DFT results

* Mg2InN (magnesium indium nitride), (11-20) slab, about 8 Å thick (on the ordered crystal's own axes), with Sc for the outermost In: GGA-PBEsol work function 3.6 eV
* HfAgCuIn, (110) film, about 14 Å thick, with Li for the outermost Ag: GGA-PBEsol work function 3.8 eV